DFT (r2SCAN) run on ScNi2Ga (Cmcm, No. 63) finished: computed band gap = 0.00 eV
WC run on Ba2CaS3 (P-3m1, No. 164) finished: shear modulus (Hill average) = 28.78 GPa, Young's modulus (Hill average) = 72.51 GPa, elastic constant C11 = 83.29 GPa, elastic constant C12 = 29.12 GPa, elastic constant C13 = 36.36 GPa
DFT-PBEsol run on NbRuCoIr (F-43m, No. 216) finished: formation energy = 0.10 eV per atom
DFT (r2SCAN) run on Pd6Cu2B (Fm-3m, No. 225), +1% biaxial strain in the (001) plane finished: density of states within about 0.2 eV of the Fermi level = 0.488 states/eV per atom, mean in-plane stress, positive in tension = 1.247 GPa
vdW-DF-cx run on Cs2HfClBr5 (I4mm, No. 107) finished: computed band gap = 3.05 eV
DFT-PBEsol run on HfTaV2O6 (R3, No. 146) (remark: not the ground state; doubtful: it relaxed to a cell whose proportions differ from the given one's by over 8%) finished: formation energy = -2.57 eV per atom
hybrid DFT (HSE06) run on Cu4Zn2SiGeS8 (C2, No. 5), +3% uniaxial strain along [010] finished: computed band gap = 2.33 eV
LDA (VWN) run on MgCdNi4Ga2 (Cmmm) finished: density of states within about 0.2 eV of the Fermi level = 0.575 states/eV per atom